| crystal | space group | functional | remark | energy of formation [eV/atom] |
|---|---|---|---|---|
| NiAs2O6 | P-31m | DFT (PBE) | doubtful: it includes the strain energy of another functional's geometry | -0.99 |
| PbMgZr2O6 | R3m | SevenNet-0 (machine-learned potential) | - | -2.59 |